{"compound": "La3Ir4Ge4", "space_group": "I-43m", "method": "DFT (r2SCAN)", "formation enthalpy [eV/atom]": -0.8}
{"compound": "LiMg4GaP4", "space_group": "C2/m", "system": "gap: HSE06, wavelength: 589, thickness: 500", "method": "DFT (r2SCAN)", "calculated Kane energy at the minimum direct band gap [eV]": 0.23}